Simulation summary

* rocksalt lithium hydride: AM05 ωTO(Γ) 611 cm^-1; vs measured: zone-centre TO phonon 583.97 cm⁻¹
* wurtzite BeO [P63mc]: BLYP (remark: the highest polar mode's) ωTO(Γ) 686 cm^-1; vs measured: zone-centre TO phonon 725 cm⁻¹ (wurtzite, single crystal, E1)
* rocksalt europium sulfide: BEEF-vdW ωTO(Γ) 177 cm^-1; vs measured: zone-centre TO phonon 186.5 cm⁻¹ (cubic, 2 K, IR measurement)
* xenotime yttrium phosphate: r²SCAN0 (remark: the highest polar mode's) ωTO(Γ) 1099 cm^-1
* zincblende gallium phosphide: vdW-DF3-opt2 ωTO(Γ) 350 cm^-1; vs measured: zone-centre TO phonon 365 cm⁻¹ (zincblende, k = 0)
* Aurivillius-phase strontium bismuth niobate [Cmc2_1, #36]: HSEsol (remark: the highest polar mode's) ωTO(Γ) 921 cm^-1
* anatase titanium dioxide: hybrid DFT (HSE06) (remark: the highest polar mode's) ωTO(Γ) 424 cm^-1
* YAG garnet: DFT (r2SCAN) (remark: the highest polar mode's) ωTO(Γ) 790 cm^-1
* trigonal lithium hexafluorozirconate: r²SCAN+D3 (remark: the highest polar mode's) ωTO(Γ) 498 cm^-1
* fluorite cadmium fluoride [Fm-3m, #225]: BLYP ωTO(Γ) 185 cm^-1; vs measured: zone-centre TO phonon 200 cm⁻¹ (fluorite, far-IR reflectance)
* CdO [Fm-3m]: DFT (LDA) ωTO(Γ) 269 cm^-1; vs measured: zone-centre TO phonon 32.5 meV
* pyrochlore yttrium dititanate: B3LYP (remark: the highest polar mode's) ωTO(Γ) 543 cm^-1
* CsCl-type thallium iodide: PET-OMat, harmonic, on a structure that the potential relaxed and DFT didn't (remark: too near zero to be told from an imaginary frequency) ωTO(Γ) 5.07 cm^-1; vs measured: zone-centre TO phonon 52 cm⁻¹ (CsCl type)
* tetragonal spinel zinc manganite: HSEsol (remark: the highest polar mode's) ωTO(Γ) 640 cm^-1
* zincblende zinc sulfide: r²SCAN-L ωTO(Γ) 268 cm^-1; vs measured: zone-centre TO phonon 272 cm⁻¹ (zincblende, Raman scattering)
* tetragonal Na3SbS4 [P-421c]: DFT (r2SCAN) (remark: the highest polar mode's) ωTO(Γ) 392 cm^-1
* HgTe (mercury telluride) [F-43m, #216]: BEEF-vdW ωTO(Γ) 89.7 cm^-1; vs measured: zone-centre TO phonon 116 cm⁻¹
* cubic cobalt(II) oxide [Fm-3m, #225]: vdW-DF-cx (remark: the mean of the levels into which its lower symmetry splits it) ωTO(Γ) 369 cm^-1; vs measured: zone-centre TO phonon 349 cm⁻¹ (infrared)
* wurtzite cadmium selenide: DFT (LDA) (remark: the highest polar mode's) ωTO(Γ) 177 cm^-1; vs measured: zone-centre TO phonon 170 cm⁻¹ (wurtzite, E1)
* NaCl-type ytterbium telluride: rev-vdW-DF2 ωTO(Γ) 120 cm^-1; vs measured: zone-centre TO phonon 98 cm⁻¹ (IR)
* PtSe2 (platinum diselenide) [P-3m1, #164]: RPBE (remark: it relaxed far from the starting structure; the highest polar mode's) ωTO(Γ) 219 cm^-1
* B3 aluminum antimonide: rev-vdW-DF2 ωTO(Γ) 307 cm^-1; vs measured: zone-centre TO phonon 319 cm⁻¹ (zincblende)
* B1 calcium selenide: PET-OMAD, harmonic, on a structure that the potential relaxed and DFT didn't ωTO(Γ) 179 cm^-1; vs measured: zone-centre TO phonon 168 cm⁻¹
* rock-salt CaS [Fm-3m]: DFT (PBEsol) ωTO(Γ) 230 cm^-1; vs measured: zone-centre TO phonon 229 cm⁻¹
* zincblende mercury selenide: optB86b-vdW ωTO(Γ) 118 cm^-1; vs measured: zone-centre TO phonon 130 cm⁻¹
* wurtzite ZnO [P63mc]: HSEsol (remark: the highest polar mode's) ωTO(Γ) 415 cm^-1; vs measured: zone-centre TO phonon 380 cm⁻¹ (wurtzite, A1, bulk sample, Raman spectroscopy)
* ferroelectric sodium nitrite: DFT (PBE) (remark: the highest polar mode's) ωTO(Γ) 1314 cm^-1
* Sc3CrO6 [R-3]: B3LYP (remark: the highest polar mode's) ωTO(Γ) 630 cm^-1
* ilmenite NiTiO3 [R-3]: PBE+D3 (remark: D3 may have made this false; the highest polar mode's) ωTO(Γ) 638 cm^-1
* γ-copper(I) iodide [F-43m, #216]: PBE0 ωTO(Γ) 123 cm^-1; vs measured: zone-centre TO phonon 126 cm⁻¹ (zincblende, k = 0)
* FePS3 [C2/m]: DFT (PBE) (remark: the highest polar mode's) ωTO(Γ) 551 cm^-1
* rutile tin dioxide: BLYP (remark: the highest polar mode's) ωTO(Γ) 523 cm^-1